First-principles data

| Compound | Symmetry | Case | Method | Remark | Result |
|---|---|---|---|---|---|
| Mg4Cu2S5O | C2/m | - | SevenNet-0 (machine-learned potential) | - | G_Hill 18.21 GPa; isotropic Young's modulus in the Voigt–Reuss–Hill (VRH) scheme 49.65 GPa; Poisson's ratio (Hill) 0.364; polycrystalline longitudinal elastic wave velocity vl 5.061 km/s; transverse acoustic velocity vT in polycrystalline form 2.343 km/s; elastic Debye temperature θD 307.3 K |
| Fe3SnTe2 | P63/mmc | - | rVV10 | - | lowest optical phonon frequency at Γ (imaginary shown as negative) 19.77 cm^-1 |
| Bi2TeI | R-3m | -1.6% biaxial strain in the (0001) plane | r2SCAN+D3(BJ) | - | mean atomic volume 38 Å³/atom |
| MoReS4 | P-6m2 | at a pressure of 1 GPa | DFT (LDA) | - | electronic DOS in a window of about ±0.2 eV centered on the Fermi energy 0.624 states/eV per atom; largest atomic spin magnetic moment 0.000 μB |
| MgTa2S4 | Pnnm | - | MN15 | - | calculated E_gap 2.3 eV |
| Pb5MgSe3S3 | P4/mmm | - | DFT-r2SCAN | - | elastic Debye temperature θD 200.9 K |
| Pt5NiCu4 | P4/mmm | - | DFT-r2SCAN | - | R at 589 nm 68.38 %; refractive index n (λ = 589 nm) 2.140; absorption index k at 589 nm 4.149; refractive index n (λ = 193 nm) 1.402; absorption index k at 193 nm 1.672 |
| BaNiO3 | P63mc | -1% biaxial strain in the (10-10) plane | DFT (LDA) | - | calculated lowest direct band-gap energy E_dir 0.978 eV |
| TaPt2Ni | Pmmn | - | DFT-PBEsol | - | ΔEf -0.7 eV/atom |
| CoAl2SO8 | Cmmm | (001)-plane biaxial strain: +0.8% | r2SCAN-L | - | largest atomic spin magnetic moment 0.669 μB |
| Ru2CuAl6 | C2/m | at a pressure of 5 GPa | DFT-r2SCAN | - | longest Ru bond length in the first coordination shell 3.158 angstrom; volumetric strain -2.930 % |
| Mg5FeS6 | C2/m | - | optB88-vdW | doubtful | calculated E_gap 0.0 eV |
| Rh8Al5Ga3 | P1 | P1 configuration, 58% heteroatomic pairs | vdW-DF3-opt1 | doubtful: it includes the strain energy of another functional's geometry | ΔEf -0.8 eV/atom |
| AuZn2Ga | P4/mmm | - | AM05 | - | R at 589 nm 74.01 %; refractive index n (λ = 589 nm) 2.693; absorption index k at 589 nm 5.273; refractive index n (λ = 193 nm) 0.755; absorption index k at 193 nm 1.777 |
| NiBi2O6 | P42/mnm | no spin | WC | - | electronic DOS in a window of about ±0.4 eV centered on the Fermi energy 0.456 states/eV per atom |
| FeIrPt6 | I4/mmm | (001)-plane biaxial strain: +1% | DFT-PBEsol | - | net spin moment 0.5 μ_B/atom |